DFT results

gas-phase electron-impact dissociative ionization Zn(NCO)2 + e⁻ → NCO⁺ + Zn(NCO) + 2e⁻
functional: B2GP-PLYP-D3(BJ)//ωB97X-D3(BJ)
remark: not checked against measurements
minimum energy thermochemically required for the reaction at 0 K: 16.20 eV

Hf(MeCp)2Me(OMe) adsorbed on hydroxylated monoclinic ZrO2(-111), with 4.5 bridging OH per nm², molecular adsorption, coverage 0.75 nm⁻²
functional: r2SCAN+rVV10
surface deformation energy: 0.57 eV
E(adsorbate in adsorbed geometry) − E(relaxed free adsorbate): 1.75 eV
adsorbate-slab interaction energy, excluding deformation energies: -3.93 eV
change in nonlocal dispersion energy on adsorption: -0.98 eV

reaction Ir(acac)3(g) + 24 N2O(g) → Ir(s) + 15 CO2(g) + 21/2 H2(g) + 24 N2(g), acac: acetylacetonate
functional: rev-vdW-DF2
remark: this method missed its lab check, putting depositions too far uphill
electronic energy change of the reaction, ΔE: -52.38 eV
free energy of reaction, ΔGr, at 200 °C and a partial pressure of 1 bar for each gas: -71.73 eV
free energy of reaction, ΔGr, at 300 °C and a partial pressure of 1 bar for each gas: -75.10 eV
free energy of reaction, ΔGr, at 400 °C and a partial pressure of 1 bar for each gas: -78.53 eV

Hf0.5Zr0.5O2:Y (Pca2₁, 6.25% cation-site substitution, 1.56% of O sites vacant for charge balance), biaxially strained (-3%) (001) film, one Hf15Zr15Y2O63 special quasi-random supercell, monodomain state, direction 1 the long axis and direction 3 the polar axis, with P measured from fluorite
functional: DFT-LDA
remark: not checked against measurements
C11: 464 GPa
C22: 391 GPa
C33: 434 GPa
C23: 163 GPa
C13: 166 GPa
C12: 232 GPa